Computed values

formula	space group	system	functional	remark	substitution energy [eV]
La$_2$Rh$_4$ZnGe$_3$	C222	Ge-site Sn (4-fold site), on 1 of 9 sublattice sites	GGA-PBEsol	-	0.24
CaYSc$_2$Se$_4$	P2/m	Ca-site Pb, on 1 of 4 sublattice sites	vdW-DF3-opt1	doubtful: it includes the strain energy of another functional's geometry	3.91
ScRhCu$_2$	P4/mmm	Rh-site Mn, on 1 of 8 sublattice sites	r2SCAN+rVV10	-	2.02
Nb$_6$FeSn	Pm$\bar{3}$	Fe-site Zn, on 1 of 4 sublattice sites	PET-OMat-S (machine-learned potential)	-	-0.27
Cs$_2$RbInI$_4$	P2/m	I-site S (next to 3 Cs, 1 In and 2 Rb), on 1 of 16 sublattice sites	GGA-PBEsol	-	1.68
Ca$_2$MnNi$_4$Ge$_3$	C222	Ca-site Y, on 1 of 6 sublattice sites	SevenNet-l3i5 (machine-learned potential)	not the ground state	-0.82
MgZr$_5$In$_6$	P$\bar{1}$	Zr-site Hf (next to 8 In, 1 Mg and 3 Zr), on 1 of 10 sublattice sites	HSE	-	0.39
MgZn$_3$S$_2$Se$_2$	P3m1	Zn-site Ga (site 4 of 6), on 1 of 18 sublattice sites	AM05	doubtful: it includes the strain energy of another functional's geometry	1.27
TiPt4Pd3Si8	Pm	Co substituting for Pt (site 3 of 4), 1 in 8	PET-OMat-S (machine-learned potential)	-	0.55
Hf$_4$Zr$_3$N$_8$	C2/m	Zr-site Sc (site 2 of 2), on 1 of 6 sublattice sites	N12	doubtful: it includes the strain energy of another functional's geometry	-0.19
antifluorite magnesium silicide	-	Si-site Cl, on 1 of 16 sublattice sites	r²SCAN	doubtful	0.11
Pd$_2$AgSn	P4/mmm	Pd-site Au (next to 8 Pd and 4 Sn), on 1 of 16 sublattice sites	SG4	doubtful: it includes the strain energy of another functional's geometry	0.64
CdGePAs	C2	Ge-site Al, on 1 of 10 sublattice sites	GGA-PBEsol	doubtful	-0.38
calcium metagermanate perovskite	Pnma	Ge-site Sn, on 1 of 8 sublattice sites	GGA-PBEsol	-	0.37
D024 TiPt$_3$	P6$_3$/mmc	Pt-site Bi (site 1 of 2), on 1 of 24 sublattice sites	HSE	-	3.23
Ti$_2$MnFePt$_2$Ga$_2$	P$\bar{4}$m2	Mn-site vanadium, on 1 of 4 sublattice sites	GGA-PBEsol	-	0.42
Hf$_4$Ti$_4$C$_5$	R3m	C-site Cl (site 3 of 3), on 1 of 10 sublattice sites	r²SCAN	-	0.51
CdZnSeTe	Pmn2$_1$	Zn-site In, on 1 of 8 sublattice sites	PET-OMAD-S (machine-learned potential)	-	0.51
BiSb$_2$GaSe$_6$	-	Ga-site Cd in a sheet, on 1 of 4 sublattice sites	r²SCAN	doubtful: it includes the strain energy of another functional's geometry	0.11
HfTiNi$_2$Ge$_4$	P4mm	Hf-site Ta, on 1 of 4 sublattice sites	optB88-vdW	doubtful: it includes the strain energy of another functional's geometry	1.16
alpha2-trititanium aluminide	-	Ti-site Sc, on 1 of 18 sublattice sites	r²SCAN	-	0.48
BaAuSn3	I4mm	Pd substituting for Au, 1 in 5	r2SCAN+SOC	doubtful: it includes the strain energy of another functional's geometry	-0.67
AlB2-type MgB2	P6/mmm	Ge substituting for Mg, 1 in 8	PET-OMat-S (machine-learned potential)	-	2.05
Th$_5$Pb$_3$	P6$_3$/mcm	Pb-site Ge, on 1 of 12 sublattice sites	HSE	-	-0.48